| crystal | case | functional | remark | final-state (FS) bond length of the new Ru–O bond [Å] | final-state (FS) bond length of the new C–Si bond [Å] |
|---|---|---|---|---|---|
| SiO2 (amorphous, dried, strained exposed Si, 1.4 free OH/nm²) | reaction RuCp2 → Ru(C5H5)* + C5H5* (opening one of the surface's Si-O bonds; RuCp2 = bis(cyclopentadienyl)ruthenium), simulation cell cross-section 1.45 nm² | r2SCAN+rVV10 | one patch of a glass that a learned potential made; the slab has a lower form | 1.92 | 1.87 |